Calculated properties

At the optB88-vdW level, the neutral point defect S_{Pt} (next to 4 Se and 2 Te) in ordered PtS0.25Se1.25Te0.5 (Pm) (simulation box of 24 atoms) shows a D(E) averaged from about 0.4 eV below to about 0.4 eV above EF of 0.263 states/eV per atom.